Calculated properties

a-SiCN:H with 39 at.% H (modeled as Si36N22C28H54), reaction Si-C + HCl → Si-Cl + H-C of one molecule with one Si-C bond, at one 1.85 Å bond picked as typical, with the attacked Si bonded to 1 H, 1 N and 2 C, and the leaving C to 1 H and 3 Si at angles of 106°, 110° and 116° to the bond, before the molecule comes
functional: r²SCAN+rVV10
remark: the glass is a bond-switching model
net charge on the attacked Si by Bader partitioning: 2.83 e
atoms-in-molecules (AIM) net charge of the leaving carbon: -2.12 e

organosilicate glass (SiCOH) with two methyl groups to three Si (modelled as Si27C18O45H54), reaction Si-O + HF → Si-F + H-O of one molecule with one Si-O bond, at one 1.64 Å bond picked for a low transition state, with the attacked Si bonded to 3 O and 1 C, and the leaving O to 2 Si at an angle of 127° to the bond, in the product
functional: r²SCAN+rVV10
remark: the glass is a bond-switching model
net charge on the attacked Si by Bader partitioning: 3.16 e
atoms-in-molecules (AIM) net charge of the leaving oxygen: -1.49 e
atoms-in-molecules (AIM) net charge of the molecule's fluorine: -0.86 e
AIM charge on the hydrogen atom being transferred: 0.68 e

hydrogenated amorphous silicon carbide (SiC:H) with 42% H (modelled as Si40C44H60), reaction Si-CH3 + NH3 → Si-NH2 + CH4 of one molecule with one Si-CH3 bond, at one 1.86 Å bond picked for a low product, with the attacked Si bonded to 4 C, and the leaving C to 3 H and 1 Si at angles of 107°, 113° and 114° to the bond, at the transition state
functional: r²SCAN+rVV10
remark: the glass is a bond-switching model
net charge on the attacked Si by Bader partitioning: 2.70 e
atoms-in-molecules (AIM) net charge of the leaving carbon: -0.38 e
atoms-in-molecules (AIM) net charge of the molecule's nitrogen: -1.50 e
AIM charge on the hydrogen atom being transferred: 0.52 e